Simulation summary

Formula	Symmetry	Case	Functional	Remark	Result	measured
cadmoselite (CdSe)	-	Zn substitutional on Cd, doped with 6.25% zinc	HSE	-	theoretical largest energy gap near the Fermi level 1.562 eV; theoretical E_gap (HOMO-LUMO) 1.562 eV	undoped CdSe (P63mc): band gap = 1.74 eV (300 K)
SrAg₂S₂	#70	Na substitutional on Sr, 1/6 substitution	r²SCAN	-	theoretical largest energy gap near the Fermi level 2.386 eV; theoretical E_gap (HOMO-LUMO) 0.000 eV	-
Pb3TeO4I2	C2	neutral O vacancy, 30-atom cell	RS-DDH	-	theoretical largest energy gap near the Fermi level 2.258 eV; theoretical E_gap (HOMO-LUMO) 2.258 eV	-
CsNaPb2Br6	R3	neutral Br vacancy (site 2 of 2), 30-atom cell	HSE	-	theoretical largest energy gap near the Fermi level 1.924 eV; theoretical E_gap (HOMO-LUMO) 1.144 eV; M_tot per cell 1 Bohr magnetons; largest local magnetic moment (spin contribution) 0.291 Bohr magnetons	-
K2YBiS4	P2/m	neutral Y-on-Bi antisite, 32-atom cell	DD-r2SCANH	-	theoretical largest energy gap near the Fermi level 3.815 eV; theoretical E_gap (HOMO-LUMO) 3.815 eV	-
K₂Mo₂O₇	#2	F substitutional on O (site 3 of 7), 1/28 substitution	DFT-LDA	doubtful	theoretical largest energy gap near the Fermi level 2.684 eV	-
Sr₂OTe	#129	I substitutional on Te, 1/8 substitution	HSE	-	theoretical largest energy gap near the Fermi level 2.732 eV; theoretical E_gap (HOMO-LUMO) 0.000 eV	-
tetragonal SiS₂	#122	Fe substitutional on Si, doped with 25% iron	GGA-PBEsol	doubtful: the moment doesn't fit the electron count, so bands are partly filled on this k-mesh	theoretical largest energy gap near the Fermi level 1.077 eV; theoretical E_gap (HOMO-LUMO) 0.000 eV	-
Sr₂MgPoO₆	#12	neutral vacancy on the O sublattice (3-fold site), 30-site supercell	HSE	doubtful	theoretical largest energy gap near the Fermi level 1.815 eV	-
AgVO3	P1	Nb substituting for V (site 3 of 4), 1 in 8	HSE	doubtful: the cells may differ in a second way, such as a distortion that only some of them made, so their differences needn't come from the stated change	theoretical largest energy gap near the Fermi level 3.267 eV; theoretical E_gap (HOMO-LUMO) 3.267 eV	-
beta-KP2SbSe6	P21	neutral Se vacancy (site 3 of 6), 40-atom cell	HSE	-	theoretical largest energy gap near the Fermi level 2.206 eV; theoretical E_gap (HOMO-LUMO) 2.206 eV	-
Sr₄AuN₂I	#166	Te substitutional on I, 1/4 substitution	HSE	doubtful: a hybrid seldom loses a moment, so this one has probably kept a false state from its start	theoretical largest energy gap near the Fermi level 1.197 eV; theoretical E_gap (HOMO-LUMO) 0.000 eV; M_tot per cell 0.000 Bohr magnetons; largest local magnetic moment (spin contribution) 0.000 Bohr magnetons	-